Computed values

crystal & symmetry & functional & result \\
\hline
K2TlGdI6 & C2 & r²SCAN+rVV10 & occupation n_4f per Gd atom 7.1; normalized first moment of the occupied Gd 4f projected density of states about the VBM -4.54 eV; occupation n_5p per I atom 5.4; normalized first moment of the occupied I 5p projected density of states about the VBM -1.14 eV \\
Ca5MnS6 & C2/m & DFT (r2SCAN) & electron effective mass at 3° from the normal to the ab plane 0.62 m0; conduction-band effective mass normal to that direction 0.53 m0 \\